DFT results

Calculations on Al on Ga's site next to interstitial O in InGaZnO4 in P2/m (with its cations ordered, in its lowest form at each charge) with r2SCAN meta-GGA (remark: one charge would lose its carrier to a band; not checked against measurements) yield a transition level ε(2+/1+) measured from the VBM of -0.66 eV, a dε(+2/+1)/dP, referenced to the VBM of -21 meV/GPa and a pressure coefficient of the energy separation from the (+2/+1) level up to the CBM of 40 meV/GPa. Calculations on the reaction C6H13S* + H2O → HexSH + OH* at a full inhibitor layer of hexanethiol (bound by HexSH → C6H13S* + ½ H2; 6.1 per nm²) on clean (111) facet of Cu (1.48 nm² cell, gas at 10 Pa) with transition-state theory on optB88-vdW//r2SCAN+rVV10 (remark: r2SCAN+rVV10 missed its lab check on layers' densities and losses; a higher saddle may lie on the way) yield a log10 of the rate constant of the reverse reaction in s⁻¹ at 250 °C of 12.8 and a log10 of the reactive sticking coefficient at 250 °C of -15.4. With r2SCAN meta-GGA, we obtain for Cl on O's site in amorphous In-Zn oxide (In:Zn = 1:2) (at an O site originally bonded to Zn at 1.87 Å, Zn at 1.89 Å, In at 2.13 Å) (remark: a learned potential made the glass; not checked against measurements; one site in one model; in a larger cell the conduction band may take its electrons; includes a lasting rearrangement of the glass) a transition level ε(1+/1-) measured down from the CBM of -1.09 eV. Calculations on O trapped at a vacancy of Si in Mo3Si in Pm-3n with r2SCAN meta-GGA (remark: not checked against measurements) yield a log₁₀ cv for 50% O trapping at 100 °C (cv in vacancies per host atom) of -30.6, a log₁₀ cv for 50% O trapping at 400 °C (cv in vacancies per host atom) of -17.3 and a log₁₀ cv for 50% O trapping at 800 °C (cv in vacancies per host atom) of -11.1. Calculations on an O atom (of a hydroxyl; neighbours Zn at 2.00 Å (which has 4 O), In at 2.18 Å (6 O); H at 0.976 Å; 0.98 Å from the defect) at interstitial H (charge +1; as a hydroxyl; nearest metals Zn at 2.4 Å, Zn at 2.4 Å, In at 2.7 Å, In at 3.4 Å and Ga at 3.5 Å) in amorphous indium gallium zinc oxide with an atomic ratio of In:Ga:Zn = 2:2:1 with HSE06 on r2SCAN geometries (remark: such values missed their lab check; a learned potential made the glass) yield a ¹⁷O quadrupolar coupling constant C_Q of 6.80 MHz and a quadrupole asymmetry parameter η of 0.73. With LAK on r2SCAN geometries, we obtain for an O atom (bonded to 3 In and 1 Zn; 2.66 Å from the defect) at interstitial H (charge -1; as H on metal; nearest metals In at 2.0 Å, In at 2.0 Å, Zn at 2.8 Å, In at 2.9 Å and In at 3.8 Å) in amorphous In-Zn oxide (In:Zn = 1:1) (remark: such values missed their lab check; a learned potential made the glass; usually not the lowest form at this charge) a ¹⁷O quadrupolar coupling constant C_Q of -1.87 MHz. Calculations on the band of the Mo-Cl stretch of Cl bonded to Mo (mixed with the skeletal bend at Mo bonded to Cl and three O; one mode per cell) at the reacting site after the step O-H* + MoO2Cl2 → O-MoO2Cl* + HCl on OH/H-terminated Si(100)-(2×1) (one of each per dimer, all OH on the same side of the dimer row) (1.2 nm² cell) with DFT (PBEsol) (remark: the product may have lower forms) yield an average length of the stretching bonds of 2.283 Å. With transition-state theory on HSE06-D3(BJ)//r2SCAN+rVV10, we obtain for PH3 adsorbed on Si0.5Ge0.5(100)-(2×1), with one H on each dimer atom (1.22 nm² cell) (remark: not checked against measurements; one random arrangement of the alloy) a log10 of the rate constant for non-dissociative desorption in s⁻¹ at 150 °C of 11.5, a log10 of the rate constant for non-dissociative desorption in s⁻¹ at 250 °C of 12.1, a log10 of the rate constant for non-dissociative desorption in s⁻¹ at 350 °C of 12.4 and a log10 of the rate constant for non-dissociative desorption in s⁻¹ at 450 °C of 12.6. Calculations on Si_Te in rhombohedral Sb₂Te₃ (on the 3a site with 6 Sb neighbours at a mean 3.17 Å) with HSE06 + a hydrogenic model with r2SCAN's band mass (remark: an unsure finite-size correction; spin-orbit coupling matters here, and is left out; this method missed its lab check) yield a transition level ε(0/1-) measured from the VBM of 0.00 eV, a transition level ε(0/1-) measured down from the CBM of 0.43 eV, a transition level ε(1-/2-) measured from the VBM of 0.00 eV and a transition level ε(1-/2-) measured down from the CBM of 0.43 eV. Calculations on the reaction As2(g) → As2* (adsorption of a growth species) on clean GaP(001)-(2×4) in the mixed-dimer model (2.36 nm² cell) with HSE06-D3(BJ)//r2SCAN+rVV10 (remark: not checked against measurements; a bond of the slab itself opens) yield an adsorption energy (negative values indicate binding) of -4.20 eV. With DD-PBE0 on HSE06 geometries, we obtain for the V_Ga-V_As associate in ZB AsGa (charge -1, spin 1/2, about Cs symmetry, nucleus: As with 4 Ga at 2.44 to 2.49 Å, 2.47 Å from the atom with the most spin, mean of 2 alike) (remark: this charge is never the stable one) a ∫(ρ↑ − ρ↓) dV over the atom's Voronoi cell of 0.040 electrons. With LAK on r2SCAN geometries, we obtain for an O atom (bonded to 2 In and 1 Ga; 2.62 Å from the defect) at interstitial H (charge -1; as H on metal; nearest metals In at 1.8 Å, In at 2.2 Å, Ga at 2.6 Å, In at 2.8 Å and In at 3.4 Å) in amorphous In-Ga-Zn oxide (In:Ga:Zn = 3:1:1) (remark: such values missed their lab check; a learned potential made the glass; usually not the lowest form at this charge; includes a lasting rearrangement of the glass) a ¹⁷O quadrupolar coupling constant C_Q of 5.07 MHz. With DFT (PBEsol), we obtain for Ta in Im-3m, #229 (in uniaxial strain normal to (111), lateral lattice held) a true axial stress σt under 1.2% tensile strain of 3.62 GPa, a true axial stress σt under 3% tensile strain of 8.51 GPa, a true axial stress σt under 6% tensile strain of 15.4 GPa, a true axial stress σt under 9% tensile strain of 20.7 GPa, a true axial stress σt under 12% tensile strain of 24.0 GPa and a true axial stress σt under 15% tensile strain of 26.4 GPa. With r2SCAN on HSE06 geometries, we obtain for C_N in BN in F-43m, #216 (charge 0, spin 1/2, about C3v symmetry, nucleus: B with 3 N at 1.53 to 1.54 Å and 1 C at 1.74 Å, 1.74 Å from the atom with the most spin) a nuclear quadrupole coupling constant of ¹¹B of 1.01 MHz and a ∫(ρ↑ − ρ↓) dV over the atom's Voronoi cell of 0.140 electrons. With DD-PBE0, we obtain for STHs (O-O peroxide defect, q = +2) in a-In-Ga-O (In/Ga = 1/5) (on atoms within a few Å of an O site at the top of the valence band, originally bonded to Ga at 1.77 Å, Ga at 1.79 Å) (remark: a learned potential made the glass; not checked against measurements, and a related check on crystals missed; a single hole may be bound too weakly; one site in one model) an effective Hubbard correlation energy U of the defect of -0.14 eV. With B3LYP-D4/C-PCM with 12 explicit outer waters, we obtain for [Ni(C₃H₅O₃)(H₂O)₄]+ in water (octahedral, triplet, ligand bound by 1 alcohol OH and 1 carboxyl O, protonated at coordinated alcohol O; ligand, in any protonation state: L-lactate) a dav(Ni–O_carboxyl) of 2.022 Å, a mean bond length from Ni to the ligand's alcohol OH of 2.076 Å, a mean Ni–O(aqua) distance of 2.108 Å, a number of H-bonds donated by the solute to the outer waters of 9 and a hydrogen-bond number NHB (donor: outer waters, acceptor: solute) of 6.